compound, method, remark, excess energy per cation over the crystalline oxide [eV]
amorphous SiO₂/largely crystalline HfO₂ with a layer of Mo-Te oxide containing 75% Mo and 25% Te, r²SCAN, a learned potential made the glass; the threshold shift missed its lab check, -0.113